Ag on Zn's site next to N on O's site in wurtzite ZnO [P63mc] (charge +3, spin 1/2, about Cs symmetry, nucleus: Zn with 3 O at 1.89 to 1.90 Å, 2.55 Å from the atom with the most spin) was studied in r2SCAN on HSE06 geometries, where its quadrupole coupling constant of ⁶⁷Zn equals 62.2 MHz and its spin density integrated over the atom's Voronoi cell equals 0.001 electrons.